solid Fe(C6H6NO2)3 (C6H6NO2 has SMILES CC(=O)C(C#N)=C(C)[O-]), crystal of discrete molecules packed in P21/c, 8 f.u. in the primitive cell by rev-vdW-DF2 -> average iron–oxygen bond length 2.013 Å, shortest N···H contact between neighbouring molecules 2.41 Å, shortest C···H contact between neighbouring molecules 2.67 Å, minimum intermolecular H–H distance 2.10 Å, shortest Fe···C contact between neighbouring molecules 4.25 Å